Simulation summary

[DFT (r2SCAN)] BiCuTeO6 (P2/c): E(VB) − E(VB−1) in the spin channel of the valence-band maximum = 0.00 eV
[DFT (r2SCAN)] monoclinic AcRuO₄Cl (C2/m): E(VB) − E(VB−1) in the spin channel of the valence-band maximum = 0.06 eV
[r2SCAN+rVV10] monoclinic Rb₂Li₂PuSe₄ (C2/m): E(VB) − E(VB−1) in the spin channel of the valence-band maximum = 0.12 eV
[DFT (r2SCAN)] Ag2PdIrF8 (P-1): E(VB) − E(VB−1) in the spin channel of the valence-band maximum = 0.00 eV
[r2SCAN+U] trigonal ordered Ba₀.₅Ca₀.₅Fe₂O₄ (P3̄1m): E(VB) − E(VB−1) in the spin channel of the valence-band maximum = 0.00 eV
[r2SCAN+U] α-MnMoO4-type CrVO₄ (C2/m): E(VB) − E(VB−1) in the spin channel of the valence-band maximum = 0.00 eV
[DFT (r2SCAN)] monoclinic AgCuGaF₆ (C2/c): E(VB) − E(VB−1) in the spin channel of the valence-band maximum = 0.05 eV
[DFT (r2SCAN)] Na2MnNpS4 (P2/m): E(VB) − E(VB−1) in the spin channel of the valence-band maximum = 0.22 eV
[r2SCAN+U] MgNiVO(PO4)2 (Pnma): E(VB) − E(VB−1) in the spin channel of the valence-band maximum = 0.00 eV
[DFT (r2SCAN)] orthorhombic CaMnOSe (Pca2₁): E(VB) − E(VB−1) in the spin channel of the valence-band maximum = 0.04 eV
[DFT (r2SCAN)] trigonal AcAlOsO₆ (P312): E(VB) − E(VB−1) in the spin channel of the valence-band maximum = 0.01 eV
[DFT (r2SCAN)] monoclinic SrZnF₅ (C2/c): E(VB) − E(VB−1) in the spin channel of the valence-band maximum = 0.35 eV